Calculated properties

crystal  space group  functional  E$_{form}$ [eV per atom]
Mn2TiS6  P-3m1  r2SCAN+rVV10  -1.04